Nb (Im3̄m), isolated 0.7 nm thick (110) slab, slab of 3 atomic layers, ordered O adlayer (6.4 atoms/nm²) on the top surface by DFT-r2SCAN -> O height above the topmost atom of the film 1.11 Å, d_min(O_ads–Nb) 2.09 Å
Rh (Fm-3m), free-standing 3.08 nm thick (111) film, 14 atomic layers, with 8 O atoms/nm² adsorbed in an ordered layer on the top face by DFT-r2SCAN -> O height above the topmost atom of the film 1.16 Å, d_min(O_ads–Rh) 1.96 Å